Computed values

monoclinic AlGa$_{3}$Ge$_{4}$Se$_{4}$ [Pm] was studied in rVV10, where its polycrystalline shear modulus in the Voigt-Reuss-Hill approximation equals 20.72 GPa, its E$_{Hill}$ equals 52.35 GPa, its highest Gamma-point phonon wavenumber of the calculated cell equals 358.2 cm^-1, its alloy formation enthalpy from the R$\bar{3}$m parent compounds GaGeSe and AlGeSe equals -1.758 meV atom⁻¹ and its Hill-averaged Poisson ratio equals 0.263. tetragonal MgTaPt$_{2}$ [P4/mmm] was studied in DFT (PBEsol) (remark: without LO-TO splitting), where its ω$_{max}$(Γ) equals 294 cm^-1. Mn$_{\mathrm{V}}$ in hexagonal Ti$_{3}$VC$_{2}$ [P6$_{3}$/mmc] (1 in 8) was studied in DFT (PBEsol), where its substitutional energy equals -0.3 eV. orthorhombic InAlSeS [Pnma] was studied in HSE06 hybrid DFT, where its directional harmonic mean hole mass ⟨1/m$_{h}$*⟩⁻¹ equals 0.391 m0.